First-principles data

DFT-LDA gives tetragonal Al1 Cu1 Mn1 Zn1 [P4mm] (under 12 GPa) a density of states within about 0.2 eV of the Fermi energy of 0.434 states/eV per atom, a ⟨vF⟩ of 4.175 10⁵ m/s, a spin polarization near the Fermi level of -26.53 % and a largest single-site spin moment (m_max) of 2.080 μ_B.
optB86b-vdW predicts that orthorhombic Os2 Re1 Si2 Y1 [Cmmm] has a density of states within about 0.2 eV of the Fermi energy of 0.713 states/eV per atom.
rSCAN predicts that hexagonal As1 Ta1 [P-6m2] has a density of states within about 0.2 eV of the Fermi energy of 0.142 states/eV per atom.
SCAN predicts that dyscrasite (Ag3Sb) [Pmm2] has a density of states within about 0.2 eV of the Fermi energy of 0.279 states/eV per atom and a ⟨vF⟩ of 9.661 10⁵ m/s.
revTPSS gives HfZrS4 [R-3m] (at 6 GPa) a density of states within about 0.2 eV of the Fermi energy of 0.199 states/eV per atom.
DFT-LDA predicts that tetragonal Al2 Co1 Ni1 [P4/mmm] has a density of states within about 0.2 eV of the Fermi energy of 0.562 states/eV per atom and a largest single-site spin moment (m_max) of 0.000 μ_B.
r2SCAN meta-GGA predicts that AuMnC2O6 [R-3] (at 20 GPa) has a density of states within about 0.2 eV of the Fermi energy of 0.280 states/eV per atom, a spin polarization near the Fermi level of 99.69 % and a largest single-site spin moment (m_max) of 3.587 μ_B.
DFT-LDA gives rhombohedral ordered Ta0.5Nb0.5C [R-3m] ((0001) biaxial strain, ε∥ = +2.25%, ε⊥ = 0) a density of states within about 0.2 eV of the Fermi energy of 0.347 states/eV per atom, a ⟨vF⟩ of 7.299 10⁵ m/s, an E_strained − E_unstrained of 24.68 meV per atom and an average in-plane stress (σxx + σyy)/2 (tensile > 0) of 16.62 GPa.
r²SCAN+rVV10 gives RuIrGeSi [P21] a density of states within about 0.2 eV of the Fermi energy of 0.665 states/eV per atom.
DFT (PBE) gives hexagonal As1 Fe6 Sn1 [P-6m2] a density of states within about 0.2 eV of the Fermi energy of 0.604 states/eV per atom, a spin polarization near the Fermi level of -11.26 % and a largest single-site spin moment (m_max) of 2.425 μ_B.
rSCAN gives tetragonal Ba2 Cu1 Hg1 O4 [P4/mmm] a density of states within about 0.2 eV of the Fermi energy of 0.087 states/eV per atom.
DFT (PBEsol) gives rhombohedral F1 O1 Ti1 [R-3m] (+1% (0001) biaxial strain) a density of states within about 0.2 eV of the Fermi energy of 0.724 states/eV per atom, a spin polarization near the Fermi level of 93.67 %, a largest single-site spin moment (m_max) of 0.903 μ_B, an E_strained − E_unstrained of 1.281 meV per atom and an average in-plane stress (σxx + σyy)/2 (tensile > 0) of 2.303 GPa.